| Crystal | Symmetry | Theory | Field gradient Vzz (Au) [×10²¹ V/m²] | Field gradient's asymmetry (Au) | Quadrupole coupling size (Au) [MHz] | Highest NQR line (Au) [MHz] |
|---|---|---|---|---|---|---|
| CsRbAuF6 | #8 | DFT (r2SCAN) | -26.0 | 0.07 | 344 | 172 |